| Formula | Space group | System | Method | Result | measured |
|---|---|---|---|---|---|
| Ge3S2Te4 | P3m1 | - | HSE | electronic DOS in a window of about ±0.2 eV centered on the Fermi energy 0.489 states/eV per atom | - |
| rock-salt yttrium nitride | Fm-3m | -0.8% biaxial strain in the (110) plane | LDA | strain energy Es 2.270 meV atom⁻¹; average in-plane stress (tensile positive) -3.230 GPa | - |
| TiCo4Pt | F-43m | -1% biaxial strain in the (111) plane | GGA-PBEsol | electronic DOS in a window of about ±0.2 eV centered on the Fermi energy 1.507 states/eV per atom; spin polarisation in the vicinity of the Fermi level -69.20 %; highest spin magnetic moment among all atomic sites 1.420 μB; magnetocrystalline anisotropy energy (MAE, easy axis positive) 0.064 meV atom⁻¹; MAE per unit volume (positive for easy-axis anisotropy) 0.876 MJ/m³; orbital magnetic moment of the most magnetic element 0.050 μB | - |
| silicon ditelluride | I4/mcm | - | GGA-PBEsol | mean atomic volume 25.0 Å3/atom | - |
| Mn2BiSb3 | Fmm2 | - | MACE-MPA-0 (machine-learned potential) | mean atomic volume 21.8 Å3/atom | - |
| zinc-blende boron nitride | - | +2.4% shear strain between [110] and [001] | GGA-PBEsol | photon energy at which the absorption coefficient reaches 10 μm⁻¹ 8.704 eV; reflectivity at 589 nm 13.99 %; n at 589 nm 2.195; imaginary refractive index (589 nm) 0.000; n at 193 nm 2.491; imaginary refractive index (193 nm) 0.000 | unstrained BN (zincblende, F-43m): refractive index 2.117 (visible range) |
| NaRuS3 | R-3 | - | MACE-MPA-0 (machine-learned potential) | bulk modulus 26 GPa | - |
| cubic PbZrO3 | Pm-3m | - | r²SCAN | mean NN distance 2.253 Å; cell parameter a 4.161 Å; avg. NN distance at the Zr site (6 neighbors) 2.081 Å | a = 4.161 Å (cubic perovskite, 520 K) |